Simulation summary

At the r2SCAN level, a Va_Al⁰ center in V-Mn-Al compound V₃Mn₂Al₂ [No. 166] (28-atom supercell, referenced to the pure elements) (remark: doubtful: the cells may be in different spin or electronic states, so their differences needn't come from the stated change) shows a ΔEf of 2.92 eV. At the MACE-MPA-0 (machine-learned potential) level, an Al_In⁰ center (site 2 of 5) in ordered In₀.₈₇₅Al₀.₁₂₅As [No. 25] (32-atom supercell, referenced to the pure elements) shows a ΔEf of -0.31 eV.